Computed values

| crystal | system | method | remark | QCC C_Q for Zn-67 [MHz] |
|---|---|---|---|---|
| amorphous phase of InGaZnO₄ (270 K/ps quench) | Zn atom (bonded to 5 O at 1.98 to 2.43 Å), defect-free, melt-quenched sample 8 | HSE06 on r2SCAN geometries | such values missed their lab check; a learned potential made the glass | 21.4 |